Crystal & Symmetry & System & Method & Remark & net magnetization [μB/atom] \\
\hline
orthorhombic CoFe$_{2}$Mn & Cmmm, No. 65 & - & SCAN & - & 1.8 \\
CdCl2-type cobalt chloride & R$\bar{3}$m, No. 166 & +1.6% uniaxial strain along [11-20], other dimensions held & LDA+U & - & 1.0 \\
rhombohedral VCrO$_{3}$ & R3c, No. 161 & +4.5% shear strain between [1-100] and [11-20] & HSEsol & - & 0.2 \\
tetragonal NbTiO$_{4}$ & I$\bar{4}$m2, No. 119 & +1.5% uniaxial strain along [100] & LDA & - & 0.1 \\
cubic CrSe (chromium(II) selenide) & Fm$\bar{3}$m, No. 225 & at 3 GPa & PBEsol & - & 1.9 \\
tetragonal Mn$_{2}$KCsF$_{6}$ & P4/mmm, No. 123 & - & r2SCAN & - & 0.0 \\
tetragonal MnAgLiF$_{4}$ & P4$_{1}$22, No. 91 & - & r2SCAN & - & 0.7 \\
VNbO4 & I-4m2 & spins ferromagnetic & PBE & - & 0.3 \\
Sr2RuNbO6 & I4/m & - & r2SCAN & - & 0.1 \\
rhombohedral AlVO$_{3}$ & R$\bar{3}$, No. 148 & -4.5% biaxial strain in the (0001) plane & PBEsol & - & 0.2 \\
monoclinic VTi$_{2}$WO$_{8}$ & Pm, No. 6 & - & LDA & - & 0.2 \\
tetragonal NiCo$_{2}$ & I4/mcm, No. 140 & - & LDA & - & 1.3 \\
Mn2SSe & P21/m & - & PBE & - & 0.0 \\
beta-Mn2V2O7 & C2/m & +2% biaxial strain in the (100) plane & r2SCAN & - & 0.9 \\
VWZr$_{2}$Se$_{8}$ & - & nanosheet & PBEsol & - & 0.1 \\
monoclinic Ni$_{2}$FeMn & C2/m, No. 12 & +2% uniaxial strain along [100], other dimensions held & PBE & not the ground state & 1.4 \\